Calculations on the gas-phase reaction WCl5(NHMe) → WCl5 + NHMe with PBE0-D3(BJ) (remark: not checked against measurements; spin-orbit coupling is treated only roughly) yield a BDE_298 of 209.5 kJ/mol and a ΔS of reaction at T = 298 K and p = 1 bar of 165 J/(mol K).
With PBEsol on HSE06 geometries, we obtain for interstitial H in zinc-blende GaP (space group F-43m) (charge 0, spin 1/2, about C3v symmetry, nucleus: Ga with 4 P at 2.35 to 2.38 Å and 1 H at 2.53 Å, 3.9 Å from the atom with the most spin, mean of 3 alike) (remark: this charge is never the stable one) a N↑ − N↓ in the atom's Voronoi cell of 0.029 electrons.
Calculations on initially bare NiSi(010), in the setting Pnma, whose b is the shortest axis, after adsorbing 10.6 Cl per nm² (1.13 nm² cell) with rev-vdW-DF2//r2SCAN+rVV10 (remark: a rebuilt layer, which a real surface needn't reach; the starting surface has a lower form) yield a surface work function of 5.47 eV and a shift in work function (ΔΦ) caused by the surface modification of 0.60 eV.
With optB88-vdW//r2SCAN+rVV10, we obtain for the reaction O-H* + MoOCl4 → O-MoOCl3* + HCl on a-Si2N2O (NH2: 1.7 nm⁻², OH: 3.4 nm⁻², NH: 3.4 nm⁻²) (slab cell with a surface area of 1.18 nm²) (remark: not checked against measurements; its edge-sharing tetrahedra may be unusually reactive; one patch of a glass that a learned potential made; the adsorbed by-product has given its proton to another atom; the slab has a lower form) a ΔE_rxn (separated reactants → adsorbed products) of -1.25 eV and a byproduct desorption energy, E_des of 0.68 eV.
With a collision-limit estimate on ωB97M(2)//PBE0-D3(BJ), we obtain for the gas-phase reaction InH2(NH2) → InH2 + NH2 (remark: not checked against measurements) a log10 k∞ (s⁻¹), upper bound, 200 °C of -18.9, a log10 k∞ (s⁻¹), upper bound, 300 °C of -12.6 and a log10 k∞ (s⁻¹), upper bound, 400 °C of -8.1.
With rev-vdW-DF2, we obtain for NH2 on a TiN(111) slab whose next N layer is fully exchanged for O (1.08 intact molecules per nm²) (remark: not checked against measurements; an idealized termination; a bond of the surface opens) an Ead (negative values indicate attraction to the surface) of -2.83 eV.
With ωB97M-V//ωB97X-D3(BJ), we obtain for the gas-phase dissociation ZnCl(NSi2H6) → ZnCl + NSi2H6 (remark: not checked against measurements) a dissociation energy at 0 K of 3.86 eV.
Calculations on Sn(NMe2)4 adsorbed on hydroxylated bixbyite Y2O3(111), with 3.1 bridging OH per nm² (0.52 intact molecules per nm²) with r2SCAN+rVV10 (remark: not checked against measurements) yield an Ead (negative values indicate attraction to the surface) of -2.27 eV.
Calculations on gaseous SnH2Cl (name: chlorodihydridotin) with ωB97M-V//ωB97X-D3(BJ) yield a Sn 5p weight in the excess-electron MO of the relaxed anion of 52 %, a Sn 5s weight in the excess-electron MO of the relaxed anion of 22 %, a H 1s weight in the excess-electron MO of the relaxed anion of 15 %, a Cl 3p weight in the excess-electron MO of the relaxed anion of 9 % and an RMS radius of the excess-electron orbital in the relaxed anion of 2.0 Å.
Calculations on one Ne atom in HfSiO4 in the amorphous state (closest guest–host pair Ne···O at 2.41 Å, in one cell's bottleneck, bounded by a ring of 4 Hf, 2 Si and 6 O and centred 1.99 Å from the nearest atom of the glass without the guest) with transition-state theory on r2SCAN+rVV10 (remark: not checked against measurements; a learned potential made the glass; uncertain by an order of magnitude or more; a real film may be far more permeable) yield a decadic logarithm of the gas permeability coefficient in mol·m⁻¹·s⁻¹·Pa⁻¹ for that cell at infinite dilution and 25 °C of -21.3, a decadic logarithm of the gas permeability coefficient in mol·m⁻¹·s⁻¹·Pa⁻¹ for that cell at infinite dilution and 200 °C of -18.6, a decadic logarithm of the gas permeability coefficient in mol·m⁻¹·s⁻¹·Pa⁻¹ for that cell at infinite dilution and 400 °C of -17.1 and a decadic logarithm of the gas permeability coefficient in mol·m⁻¹·s⁻¹·Pa⁻¹ for that cell at infinite dilution and 900 °C of -15.6.
With LAK on r2SCAN geometries, we obtain for the F-43m GaAs host with germanium incorporated at 1.56% of the gallium lattice positions (3.4×10²⁰ cm⁻³) (without spin-orbit coupling, periodic arrangement of neutral dopant atoms, undoped bulk r2SCAN cell dimensions) (remark: not checked against measurements) a number of conduction electrons per impurity atom of 1.
With LC-ωPBE-D3(BJ)/SMD//B3LYP-D4 with no outer waters and a literature proton hydration energy, we obtain for the loss of H⁺ from [VO2Cl(OH)]⁻ to give [VO3Cl]²⁻ in aqueous solution (remark: the same calculation in ωB97M-V/SMD missed its lab check; the method's mean absolute error on like measurements is 4.1 log units) a pK_a at 25 °C of 13.9.
With optB88-vdW//rev-vdW-DF2, we obtain for SiCH3 adsorbed on Ni-terminated δ-Ni2Si(100) (axes b < a < c) (remark: the same calculation in rev-vdW-DF2 missed its lab check) a formation energy (gas-phase references: CH4, SiH4, H2) of -0.62 eV.
Calculations on boron substituting for silicon neighboring carbon substituting for oxygen (B_Si–C_O) in low quartz (silicon(IV) oxide) (charge 0, spin 1/2, about C1 symmetry, nucleus: O with 2 Si at 1.61 to 1.63 Å, 2.93 Å from the atom with the most spin) with DFT-HSE06 yield a Np↑ − Np↓ in the atom's PAW sphere of 0.007 electrons.
Calculations on the reaction HCHO* → CH2* + O* on Si-terminated ZrSi2(021) (axes c < a < b) with rev-vdW-DF2 (remark: this method missed its lab check) yield an Ea from the adsorbed reactant of 0.63 eV and an ETS − E(gas-phase reactant) of -1.27 eV.
Calculations on phosphorus atoms randomly occupying ruthenium lattice sites in elemental ruthenium (space group No. 194) (6.2 defects per 100 lattice sites, static lattice, directionally averaged) with LDA + Kubo-Greenwood on PBEsol geometries (remark: not checked against measurements) yield an electrical resistivity in the T → 0 limit of 51.8 μΩ·cm and a residual electrical resistivity normalized by defect concentration of 8.3 μΩ cm per % of sites.